First-principles data

We ran rev-vdW-DF2//r2SCAN+rVV10 on the reaction Mg(C5H5)2(g) → MgC5H5* + C5H5* (dissociative adsorption; MgC5H5 goes to the Ga atom and C5H5 to the N atom) at two top atoms that face each other across a trough (bare Ga and bare N) on clean GaN(11-20) (1.14 nm² cell) (remark: not checked against measurements) and found that its adsorption energy before reaction, E(adsorbed) − E(separated) is -1.62 eV. We ran DFT-r2SCAN on the vacancy-phosphorus pair (v_O–P_Si) in hafnon (hafnium silicate) (charge -3, C1 symmetry, local vibrational mode: the only one, mainly a stretch of O-P, in a phonon gap) (remark: may lie within the host's longitudinal optical band) and found that its fractional contribution to the kinetic energy of the mode from one oxygen atom located 1.71 Å from the defect phosphorus is 0.33, its KE(defect P)/KE(mode) is 0.18, its modal KE fraction (nearby O, higher value of 2) is 0.12 and its normalised kinetic energy distribution (KED) weight of the O atom contributing less to the mode out of 2 nearby is 0.08.